{"compound": "Sr2PtAl intermetallic", "space_group": "R3m, #160", "system": "biaxially strained by +2.4% in the (0001) plane, cell otherwise fixed", "method": "r2SCAN", "density of states within about 0.2 eV of the Fermi level [states/eV per atom]": 0.817, "mean Fermi velocity [10⁵ m/s]": 4.491, "energy relative to the unstrained cell [meV/atom]": 9.917, "mean in-plane stress, positive in tension [GPa]": 1.758}
{"compound": "TaNbCo3Al3", "space_group": "P4mm", "system": "-1% biaxial strain in the (001) plane", "method": "r2SCAN", "remark": "doubtful: the average over energy may be far from the value at the Fermi level itself, and can even change the other way", "density of states within about 0.2 eV of the Fermi level [states/eV per atom]": 0.909}
{"compound": "BaMnAs (barium manganese arsenide)", "space_group": "P4/nmm, #129", "method": "rev-vdW-DF2", "density of states within about 0.2 eV of the Fermi level [states/eV per atom]": 0.666, "spin polarisation near the Fermi level [%]": -33.97, "largest spin moment on one atom [μB]": 1.931}
{"compound": "Ti2W2Co2NiPt", "space_group": "Cmmm", "system": "+1% biaxial strain in the (001) plane", "method": "mBEEF", "density of states within about 0.2 eV of the Fermi level [states/eV per atom]": 0.879}
{"compound": "Ta2NbW2Mo4 intermetallic", "space_group": "C2/m, #12", "method": "r2SCAN", "density of states within about 0.2 eV of the Fermi level [states/eV per atom]": 0.412}
{"compound": "CoB (cobalt monoboride)", "space_group": "I41/amd, #141", "system": "biaxially strained by -0.5% in the (001) plane", "method": "PBEsol", "remark": "doubtful: the average over energy may be far from the value at the Fermi level itself, and can even change the other way", "density of states within about 0.2 eV of the Fermi level [states/eV per atom]": 0.709}
{"compound": "V4CuNi3 intermetallic", "space_group": "Fmm2, #42", "method": "TM", "density of states within about 0.2 eV of the Fermi level [states/eV per atom]": 1.129}
{"compound": "Pt2In3", "space_group": "P-3m1", "system": "-3% uniaxial strain along [11-20], other dimensions held", "method": "r2SCAN", "density of states within about 0.2 eV of the Fermi level [states/eV per atom]": 0.214, "uniaxial stress, positive in tension [GPa]": -5.618}
{"compound": "In2AgAu3Sn3", "space_group": "P3m1", "system": "+2.25% shear strain between [11-20] and [0001]", "method": "r2SCAN+SOC", "remark": "doubtful", "density of states within about 0.2 eV of the Fermi level [states/eV per atom]": 0.292}
{"compound": "Ta5V2 intermetallic", "space_group": "R-3m, #166", "method": "PBEsol", "density of states within about 0.2 eV of the Fermi level [states/eV per atom]": 1.428}
{"compound": "NbPd", "space_group": "P2/m", "method": "BEEF-vdW", "density of states within about 0.2 eV of the Fermi level [states/eV per atom]": 0.759}
{"compound": "Mn3Co4Al", "space_group": "Cmmm", "system": "+2.25% biaxial strain in the (001) plane", "method": "r2SCAN", "density of states within about 0.2 eV of the Fermi level [states/eV per atom]": 0.617, "spin polarisation near the Fermi level [%]": 66.95, "largest spin moment on one atom [μB]": 3.013}